First-principles data

Q: What does r²SCAN give for NaPbH (space group P21/m)?
A: The mean distance between the Pb site and its first-shell neighbors is 1.932 Å.

Task: estimate the GGA-PBEsol result for Sr2Pb4Sb3As (space group Cm).
Answer: mean distance between the Pb site and its first-shell neighbors 3.225 Å

Q: What does GGA-PBEsol give for Ba₃Sr₅Pb₁₆ (space group Pm, No. 6) (remark: doubtful: the result may have an error that comes from the set-up or the analysis)?
A: The mean distance between the Pb site and its first-shell neighbors is 3.354 Å.